- clean ruthenium (0001) surface, reaction TiCl4 → TiCl3* + Cl* at a full inhibitor layer of aniline (bound by aniline → C6H6N* + ½ H2; 1.9 per nm²), less one molecule per cell,, 1.57 nm² cell, gas at 10 Pa: transition-state theory on optB88-vdW//r2SCAN+rVV10 (remark: not checked against measurements; from a constrained structure, not a true saddle; other bonds change too; with estimated vibrations) log10 of the rate constant from the adsorbed state in s⁻¹ at 250 °C 12.1
- InGaZnO$_{4}$ in the amorphous state, In atom (bonded to 6 O; 3.76 Å from the defect) at interstitial H (charge -1; as a hydroxyl; nearest metals Zn at 2.4 Å, Ga at 2.4 Å, Zn at 2.7 Å, In at 3.1 Å and In at 3.3 Å): r²SCAN (remark: not checked against measurements; a learned potential made the glass; metals trap two of the electrons, and in HSE06 such forms are almost never as stable as charge +1; includes a lasting rearrangement of the glass; without the cell's charged background, about 0.2 eV higher per unit of positive charge; with the core hole its sign may differ) In 1s binding energy shift without final-state effects, relative to the In average in the defect-free film 0.20 eV, initial-state chemical shift of the In 1s XPS binding energy from the same atom's defect-free value 0.23 eV
- Al$_{3}$C$_{4}$Y$_{5}$ (P4/mbm, no. 127), r2SCAN structure: HSE06 + Boltzmann transport with a constant mean free path (remark: the same calculation in r2SCAN missed its lab check) 295 K Hall concentration (unsigned, from the mean Hall coefficient) 0.821 ×10²² cm⁻³, Hall mobility per nm of mean free path at 295 K 2.33 cm² V⁻¹ s⁻¹
- interstitial H near the a-Al$_{2}$O$_{3}$/a-In$_{3}$GaZn$_{2}$O$_{8}$ interface, 3.6 Å into the amorphous In3GaZn2O8 from interface 2, bonded to 1 O at charge +1, bonded to 1 In + 1 Zn at charge -1: r²SCAN (remark: one site in one model; one charge is only metastable; the glass itself may hold the carrier; the same calculation in HSE06 missed its lab check) +1/-1 CTL referenced to the VBM of amorphous In$_{3}$GaZn$_{2}$O$_{8}$ 2.09 eV